{"compound": "the reaction Ru(C2H5)(CO)* → Ru(CO)* + C2H5* on Ru(0001)", "method": "RPBE//rev-vdW-DF2", "activation energy from the adsorbed reactant [eV]": 0.70}
{"compound": "loss of one H atom from adsorbed BH3 to the Mo(110) surface, leaving BH2* and H*, at a (CH3)3CN precoverage of 1.7 per nm²", "system": "supercell area of 1.75 nm²", "method": "optB88-vdW//rev-vdW-DF2", "remark": "the same calculation in rev-vdW-DF2 missed its lab check on clean surfaces' barriers", "activation energy from the adsorbed reactant [eV]": 0.36, "E_a,rev (from separately adsorbed products) [eV]": 0.62}